| Formula | Space group | Theory | Formation energy [eV per atom] |
|---|---|---|---|
| KZrTe2 | R-3m | r2SCAN+rVV10 | -1.17 |